{"formula": "w-aluminium nitride", "case": "Al interstitial, charge 0, spin 1/2, about Cs symmetry, nucleus: N with 4 Al at 1.87 to 1.89 Å, 1.89 Å from the atom with the most spin", "xc": "r²SCAN on HSE06 geometries", "remark": "in a test radical the isotropic part was over 25% off the all-electron value", "isotropic part of the nitrogen-14 hyperfine tensor [MHz]": 26.9, "dipolar hyperfine coupling T of ¹⁴N (A∥ = A_iso + 2T) [MHz]": 2.03}
{"formula": "PtAl", "sg": "P2_13", "xc": "PBEsol on rescaled r²SCAN geometries", "remark": "not checked against measurements", "bulk Sharvin conductance per unit area in the [1-10] direction at 300 K [×10¹⁵ S/m²]": 0.203}
{"formula": "pristine Rh(111)", "case": "O atom (in ClMoO2; bonded to Mo, and to Rh of the surface; one of 2 alike) of the adsorbed product of the step MoO2Cl2 → MoO2Cl* + Cl*, surface coverage 1.01 nm⁻²", "xc": "r²SCAN on r²SCAN+rVV10 geometries", "remark": "the product may have lower forms", "net Bader charge of the oxygen atom in the ground state [e]": -0.85, "final-state Bader charge of O, including the core-hole charge [e]": -0.62, "Bader electrons gained by the adsorbate upon core-hole creation (overestimates the charge transfer)": 0.84}
{"formula": "amorphous mixed oxide of indium, gallium and zinc in the atomic proportions 4:2:3", "case": "O atom (bonded to 1 In, 1 Ga and 2 Zn at 1.84 to 2.21 Å), no defects, quench #1", "xc": "DFT (r2SCAN)", "remark": "such values missed their lab check; a learned potential made the glass", "NQCC C_Q for ¹⁷O [MHz]": -2.00, "quadrupolar asymmetry parameter ηQ": 0.73}
{"formula": "reaction Ru(tmm)(CO)3(g) + 6 Al(C2H5)3(g) → RuAl6(s) + CH3C(CH2)CH3(g) + 10 C2H4(g) + 8 C2H6(g) + 3 CO(g)", "case": "tmm: trimethylenemethane", "xc": "optB88-vdW//rev-vdW-DF2", "remark": "this method missed its lab check, putting depositions too far uphill", "electronic energy of reaction [eV]": 2.56, "Gibbs free energy of reaction at 200 °C and 1 bar partial pressure of each gas [eV]": -7.18, "Gibbs free energy of reaction at 300 °C and 1 bar partial pressure of each gas [eV]": -9.07, "Gibbs free energy of reaction at 400 °C and 1 bar partial pressure of each gas [eV]": -10.91}
{"formula": "Si(100)-(2×1), with one H on each dimer atom", "case": "Al atom (in C5H13AlO; bonded to O and 2 C, and to Si of the surface) of reacted AlMe2(OiPr) (inserted into a surface Si-Si bond), coverage 0.85 per nm²", "xc": "PBEsol ΔSCF on r²SCAN+rVV10 geometries", "remark": "not checked against measurements; other products may be lower", "Al 2p3/2 CLS (ref. Al bonded to O and 2 C in gas-phase DMAI) [eV]": -2.03}
{"formula": "hydroxylated monoclinic HfO2 (001) facet with 7.6 μ-OH groups per nm²", "case": "N atom (in C6H16HfN2; bonded to 2 C and Hf, and to Hf of the surface) of the adsorbed product of the step O-H* + O-Hf(NEtMe)3* → (O)2Hf(NEtMe)2* + HNEtMe (earlier: Hf(NEtMe)4 binds at O-H and loses NEtMe as HNEtMe), surface coverage 0.95 nm⁻²", "xc": "r²SCAN+rVV10", "remark": "the product may have lower forms", "shortest N–C bond length [angstrom]": 1.46, "maximum bond distance r_max(N–C) [angstrom]": 1.49, "d(N–Hf) [angstrom]": 2.22, "d(N–Hf_surf) [angstrom]": 2.35, "vertical distance above the highest heavy atom of the adsorbate-free surface [angstrom]": 1.2}
{"formula": "zinc-blende gallium(III) phosphide", "case": "Ga-vacancy-assisted migration of Ga-site Si, path: the lowest for long-range travel, charge -2", "xc": "DFT (r2SCAN)", "remark": "not checked against measurements", "ΔP_min, lowest principal value of the transition-state elastic dipole tensor less the orientational average of the ground-state one (P > 0 for expansion) [eV]": -5.2, "intermediate principal component of the activation elastic dipole, saddle point minus orientation-averaged ground state (positive if it expands the crystal) [eV]": -3.4, "maximum eigenvalue of the elastic dipole difference P_saddle − ⟨Pgs⟩, with ⟨ ⟩ the average over orientations (positive = expansive) [eV]": 5.3}